DFT results

8.33 cation% Y-doped layered hexagonal AlN (buckling suppressed, dopants filling complete columns parallel to c), stress-free, Al44Y4N48 cell by HSE06 on r²SCAN+rVV10 geometries (remark: not checked against measurements) -> energy relative to the wurtzite phase 279.0 meV per formula unit
rock salt AlN with Mg on 12.5% of the cation sites and Mo on 4.17% of the cation sites, stress-free, one quasi-random Al40Mg6Mo2N48 cell by PBEsol (remark: the same calculation in r2SCAN+rVV10 missed its lab check) -> energy relative to the wurtzite phase 104.7 meV per formula unit